Simulation summary

formula, symmetry, case, method, computed bandgap [eV]
Sr2GeF8, C2/m, -, DD-r²SCANH, 11.25
CuGaGe, "F-43m, cubic", "(110) surface plane, 10.2-Å-thick slab", r²SCAN+SOC, 0.00
HfTaTe, "P4/nmm, tetragonal", -, HSE06+D3(BJ), 0.00
ZrNbSb, "Pnma, orthorhombic", "(100) surface plane, 14.7-Å-thick slab", HSEsol, 0.00
K2MgH4, "I4/mmm, tetragonal", "(100) surface plane, 10.0-Å-thick slab", HSE12s, 3.36
MgZnNa4Si2Se8, "Amm2, orthorhombic", -, hybrid DFT (HSE06), 2.18
Li2In4Bi2Se3S, "C2, monoclinic", -, DFT-LDA, 0.00
Ag3SeF2, Immm, "(010) surface, 5.2 Å film", HSE03+SOC, 0.00
Sc5Ru4Rh, "P4/mmm, tetragonal", "(110) surface plane, 4.5-Å-thick slab", hybrid DFT (HSE06), 0.00
Hf3Ru2Ni, "P4/mmm, tetragonal", -, optB86b-vdW, 0.00
Rb2NaMnF6, I4/mmm, -, hybrid DFT (HSE06), 3.61
Y3CuO, Cmcm, "(100) surface, 5.3 Å film", DFT (PBEsol), 0.00